{"compound": "ScPdAs", "space_group": "P63mc", "method": "DFT (r2SCAN)", "interband contribution to ε_2 at 3 eV": 17, "interband contribution to ε_2 at 5 eV": 9.2}
{"compound": "La3Pd4P4", "space_group": "Immm", "method": "DFT (r2SCAN)", "interband contribution to ε_2 at 3 eV": 11, "interband contribution to ε_2 at 5 eV": 8.0}
{"compound": "Ca3Ni2Sn3", "space_group": "C2/m", "method": "DFT (r2SCAN)", "interband contribution to ε_2 at 3 eV": 9.7, "interband contribution to ε_2 at 5 eV": 5.5}
{"compound": "MgNi", "space_group": "P63/mmc", "method": "DFT (r2SCAN)", "interband contribution to ε_2 at 3 eV": 12, "interband contribution to ε_2 at 5 eV": 4.3}
{"compound": "Pd2Zn3In", "space_group": "P6/mmm", "method": "DFT (r2SCAN)", "interband contribution to ε_2 at 0.5 eV": 71, "interband contribution to ε_2 at 0.75 eV": 27, "interband contribution to ε_2 at 1 eV": 14, "interband contribution to ε_2 at 1.25 eV": 9.4, "interband contribution to ε_2 at 1.5 eV": 8.5, "interband contribution to ε_2 at 2 eV": 9.4}
{"compound": "BaNiP", "space_group": "P21/c", "method": "DFT (r2SCAN)", "interband contribution to ε_2 at 3 eV": 8.4, "interband contribution to ε_2 at 5 eV": 6.3}
{"compound": "Ti6Si2B", "space_group": "P-62m", "method": "DFT (r2SCAN)", "interband contribution to ε_2 at 3 eV": 21, "interband contribution to ε_2 at 5 eV": 7.7}
{"compound": "Ir2Zn3Sn2", "space_group": "P63/mmc", "method": "DFT (r2SCAN)", "interband contribution to ε_2 at 0.5 eV": 89, "interband contribution to ε_2 at 0.75 eV": 42, "interband contribution to ε_2 at 1 eV": 29, "interband contribution to ε_2 at 1.25 eV": 15, "interband contribution to ε_2 at 1.5 eV": 10, "interband contribution to ε_2 at 2 eV": 9.2}
{"compound": "MgZrIr2", "space_group": "P4/mmm", "method": "DFT (r2SCAN)", "interband contribution to ε_2 at 0.5 eV": 58, "interband contribution to ε_2 at 0.75 eV": 38, "interband contribution to ε_2 at 1 eV": 31, "interband contribution to ε_2 at 1.25 eV": 28, "interband contribution to ε_2 at 1.5 eV": 31, "interband contribution to ε_2 at 2 eV": 23}
{"compound": "Y2Ir2Zn", "space_group": "C2/c", "method": "DFT (r2SCAN)", "interband contribution to ε_2 at 0.5 eV": 47, "interband contribution to ε_2 at 0.75 eV": 34, "interband contribution to ε_2 at 1 eV": 33, "interband contribution to ε_2 at 1.25 eV": 27, "interband contribution to ε_2 at 1.5 eV": 25, "interband contribution to ε_2 at 2 eV": 18}
{"compound": "CuGa3", "space_group": "P4/mmm", "method": "DFT (r2SCAN)", "interband contribution to ε_2 at 3 eV": 7.5, "interband contribution to ε_2 at 5 eV": 3.2}
{"compound": "SrSc4S6", "space_group": "Cmcm", "method": "DFT (r2SCAN)", "interband contribution to ε_2 at 3 eV": 3.7, "interband contribution to ε_2 at 5 eV": 6.5}
{"compound": "Zr4GaC2P", "space_group": "P-6m2", "method": "DFT (r2SCAN)", "interband contribution to ε_2 at 3 eV": 14, "interband contribution to ε_2 at 5 eV": 9.3}
{"compound": "Hg2Tl7", "space_group": "P-3m1", "method": "DFT (r2SCAN)", "interband contribution to ε_2 at 0.5 eV": 121, "interband contribution to ε_2 at 0.75 eV": 68, "interband contribution to ε_2 at 1 eV": 48, "interband contribution to ε_2 at 1.25 eV": 39, "interband contribution to ε_2 at 1.5 eV": 26, "interband contribution to ε_2 at 2 eV": 14}
{"compound": "Mn3PtN antiperovskite", "method": "DFT (r2SCAN)", "interband contribution to ε_2 at 0.5 eV": 47, "interband contribution to ε_2 at 0.75 eV": 29, "interband contribution to ε_2 at 1 eV": 29, "interband contribution to ε_2 at 1.25 eV": 21, "interband contribution to ε_2 at 1.5 eV": 18, "interband contribution to ε_2 at 2 eV": 23}
{"compound": "LaYAgZn", "space_group": "F-43m", "method": "DFT (r2SCAN)", "interband contribution to ε_2 at 3 eV": 8.0, "interband contribution to ε_2 at 5 eV": 5.8}
{"compound": "Ba3Ga5", "space_group": "P63/mmc", "method": "DFT (r2SCAN)", "interband contribution to ε_2 at 0.5 eV": 46, "interband contribution to ε_2 at 0.75 eV": 24, "interband contribution to ε_2 at 1 eV": 20, "interband contribution to ε_2 at 1.25 eV": 27, "interband contribution to ε_2 at 1.5 eV": 21, "interband contribution to ε_2 at 2 eV": 22}
{"compound": "TaCu2Zn", "space_group": "P4mm", "method": "DFT (r2SCAN)", "interband contribution to ε_2 at 0.5 eV": 65, "interband contribution to ε_2 at 0.75 eV": 47, "interband contribution to ε_2 at 1 eV": 28, "interband contribution to ε_2 at 1.25 eV": 21, "interband contribution to ε_2 at 1.5 eV": 19, "interband contribution to ε_2 at 2 eV": 9.6}
{"compound": "InGa2Bi2", "space_group": "P4/mbm", "method": "r2SCAN+rVV10", "interband contribution to ε_2 at 3 eV": 9.9, "interband contribution to ε_2 at 5 eV": 2.2}
{"compound": "TiPd9Sb2", "space_group": "P4/mmm", "method": "DFT (r2SCAN)", "interband contribution to ε_2 at 0.5 eV": 51, "interband contribution to ε_2 at 0.75 eV": 51, "interband contribution to ε_2 at 1 eV": 45, "interband contribution to ε_2 at 1.25 eV": 35, "interband contribution to ε_2 at 1.5 eV": 36, "interband contribution to ε_2 at 2 eV": 34}
{"compound": "LaSc2Pd2", "space_group": "I4/mmm", "method": "DFT (r2SCAN)", "interband contribution to ε_2 at 3 eV": 6.6, "interband contribution to ε_2 at 5 eV": 7.1}
{"compound": "SrRh2Ga9", "space_group": "P6/mmm", "method": "DFT (r2SCAN)", "interband contribution to ε_2 at 3 eV": 16, "interband contribution to ε_2 at 5 eV": 7.4}
{"compound": "W6MoCr", "space_group": "Cmmm", "method": "DFT (r2SCAN)", "interband contribution to ε_2 at 3 eV": 21, "interband contribution to ε_2 at 5 eV": 23}
{"compound": "Co3Rh", "space_group": "Pm-3m", "method": "DFT (r2SCAN)", "interband contribution to ε_2 at 0.5 eV": 59, "interband contribution to ε_2 at 0.75 eV": 40, "interband contribution to ε_2 at 1 eV": 31, "interband contribution to ε_2 at 1.25 eV": 30, "interband contribution to ε_2 at 1.5 eV": 31, "interband contribution to ε_2 at 2 eV": 27}
{"compound": "TiP-type ZrP", "method": "DFT (r2SCAN)", "interband contribution to ε_2 at 3 eV": 9.9, "interband contribution to ε_2 at 5 eV": 9.4}
{"compound": "Sc3TlB", "space_group": "Pm-3m", "method": "DFT (r2SCAN)", "interband contribution to ε_2 at 0.5 eV": 25, "interband contribution to ε_2 at 0.75 eV": 23, "interband contribution to ε_2 at 1 eV": 19, "interband contribution to ε_2 at 1.25 eV": 24, "interband contribution to ε_2 at 1.5 eV": 20, "interband contribution to ε_2 at 2 eV": 12}
{"compound": "Mn2VAl", "space_group": "Fm-3m", "method": "DFT (r2SCAN)", "interband contribution to ε_2 at 3 eV": 16, "interband contribution to ε_2 at 5 eV": 8.1}
{"compound": "BaSrRhAs", "space_group": "Amm2", "method": "r2SCAN+rVV10", "interband contribution to ε_2 at 0.5 eV": 2.1, "interband contribution to ε_2 at 0.75 eV": 5.9, "interband contribution to ε_2 at 1 eV": 6.4, "interband contribution to ε_2 at 1.25 eV": 5.7, "interband contribution to ε_2 at 1.5 eV": 10, "interband contribution to ε_2 at 2 eV": 24}
{"compound": "Sr2Gd2Ge2O", "space_group": "I4/mmm", "method": "DFT (r2SCAN)", "interband contribution to ε_2 at 3 eV": 8.6, "interband contribution to ε_2 at 5 eV": 5.6}
{"compound": "Fr3Cu2Br7", "space_group": "I4/mmm", "method": "r2SCAN+rVV10", "interband contribution to ε_2 at 0.5 eV": 9.2, "interband contribution to ε_2 at 0.75 eV": 7.0, "interband contribution to ε_2 at 1 eV": 6.8, "interband contribution to ε_2 at 1.25 eV": 2.8, "interband contribution to ε_2 at 1.5 eV": 1.8, "interband contribution to ε_2 at 2 eV": 0.80}
{"compound": "Pd4Au", "space_group": "Immm", "method": "DFT (r2SCAN)", "interband contribution to ε_2 at 3 eV": 9.5, "interband contribution to ε_2 at 5 eV": 4.8}
{"compound": "Th2Pt4BeSi3", "space_group": "P-4m2", "method": "DFT (r2SCAN)", "interband contribution to ε_2 at 0.5 eV": 62, "interband contribution to ε_2 at 0.75 eV": 32, "interband contribution to ε_2 at 1 eV": 24, "interband contribution to ε_2 at 1.25 eV": 21, "interband contribution to ε_2 at 1.5 eV": 19, "interband contribution to ε_2 at 2 eV": 13}